{"formula": "Cu3MgFe2O8", "sg": "R-3m", "case": "species: H2O", "xc": "r2SCAN", "−ΔE_rxn for H2O uptake [eV per molecule]": 0.78, "relative mass taken up as H2O in the first step [%]": 4.0}